Simulation summary

[r2SCAN meta-GGA] Ni4InSi (Pmc21): optical absorption per unit volume of a small spherical particle in water between 400 and 700 nm = 21 μm²/μm³, optical absorption per unit volume of a small spherical particle in water between 700 and 1350 nm = 4.7 μm²/μm³
[r2SCAN meta-GGA] Ba3Mg3Al8 (Immm): optical absorption per unit volume of a small spherical particle in water between 400 and 700 nm = 12 μm²/μm³, optical absorption per unit volume of a small spherical particle in water between 700 and 1350 nm = 4.3 μm²/μm³